Computed values

Al4HfZrC5 [R3m], Sn substituting for Al (site 1 of 4), 1 in 12 / PBEsol / electronic DOS in a window of about ±0.4 eV centered on the Fermi energy: 0.102 states/eV per atom
hexagonal CoCu(11$\bar{2}$0) [P$\bar{6}$m2, hexagonal], 4.9-Å-thick slab / PBEsol / net spin moment: 0.87 μB/atom